Calculated properties

* regular Si-Si bond with added H and OH near the interface of SiO2 on Si0.75Ge0.25(001) strained to Si, 1.6 Å from interface 1 on the Si<sub>0.75</sub>Ge<sub>0.25</sub> side: HISS (remark: one site in one model; a lower structure may be missing; its depth differs with its charge; not checked against measurements) passivation reaction energy (exothermic negative), exchanging atoms with H<sub>2</sub> and O<sub>2</sub> gas molecules, Fermi level at mid-gap of Si<sub>0.75</sub>Ge<sub>0.25</sub> -2.97 eV, passivation reaction energy (negative if exothermic) from H2O (Fermi level at mid-gap of Si0.75Ge0.25) -0.21 eV